Computed values

Formula & Symmetry & Method & Share of the positive part of the expansion at 300 K that modes with a negative Grüneisen parameter cancel, by HSE06 [%] \\
\hline
Zn$_2$Cu$_4$Sr & P2$_1$/c & first-order quasi-harmonic phonons in HSE06 (with r²SCAN's k-mesh correction) & 0.00 \\
AlNa$_2$K$_3$Ge$_2$S$_8$ & P1 & first-order quasi-harmonic phonons in HSE06 (with r²SCAN's k-mesh correction) & 0.00 \\